Simulation summary

With PBE, we obtain for the (010) W4Ag surface [Fmmm, #69] (t_film = 4.5 Å) a density of states within about 0.2 eV of the Fermi energy of 0.771 states/eV per atom.
With PBE, we obtain for Nb3Mo5N8 [Pmm2] a density of states within about 0.4 eV of the Fermi energy of 0.339 states/eV per atom.